Calculated properties

a mean-field microkinetic model on r²SCAN+rVV10//rev-vdW-DF2 (worse than guessing on published processes) run on thermal ALD of CuAl on Al/Cu-terminated η2-CuAl(001) (axes b < c < a) from Cu(dmap)2, then AlI3, then H2, doses: 10 Pa for 2 s then 100 Pa for 10 s then 100 Pa for 10 s, with 5 s purges, dmap: 1-dimethylamino-2-propoxide (remark: this model missed its lab check; growth from the precursor alone may be false; the precursor already loosens a ligand as it lands; the model has no sink for the precursor's carbon, so any that stays limits growth; saturation is unsure, as dense layers rebuild the surface; no growth of CuAl; that may be false, as this functional puts deposition too far uphill) finished: net Al gain per ALD cycle at a substrate temperature of 100 °C = 0.00 atoms/nm², net Cu gain per ALD cycle at a substrate temperature of 100 °C = 0.091 atoms/nm²